Calculated properties

With LAK on r2SCAN geometries, we obtain for MgZnO2 (Pmc21) with 12.5% of the Zn sites occupied by Mo (2.6×10²¹ cm⁻³) (ordered alloy, periodic neutral dopants, undoped r2SCAN lattice, site symmetry m, no SOC) (remark: not checked against measurements; the host is distorted throughout the cell; another form is close in energy, and other methods may prefer it; the valence band edge is ill-defined) a theoretical centre of gravity of the majority-spin impurity band in the band gap above the top of the valence band of 1.85 eV, a theoretical minimum energy E_min of the impurity-derived majority-spin gap states (vs. VBM) of 1.25 eV, a theoretical energy above E_v of the top of the majority-spin impurity band in the band gap of 2.06 eV, a filling fraction of the dopant-induced majority-spin band in the gap of 100 %, a dopant (Mo) contribution to the spin-majority defect band in the gap of 53 % and a contribution of the atoms neighboring Mo to the majority-spin in-gap impurity band of 12 %.